With BLYP, we obtain for MoNbTa₂W₂ in I4mm (remark: doubtful: it includes the strain energy of another functional's geometry) an alloy formation enthalpy from the P4/mmm parent compounds Ta₃W₂Mo and Nb₃W₂Mo of -0.076 meV per atom.